At the r²SCAN+rVV10 level, a neutral Sn vacancy (site 1 of 2) in HfSn3O8 (space group C222) (36-atom cell, from the pure elements) (remark: doubtful: it includes the strain energy of another functional's geometry) shows an E_f of 13.21 eV.

According to HSE06@PBE, a sheet of Ge2PBr (under +2% of biaxial strain in its plane) has an IP of 5.70 eV.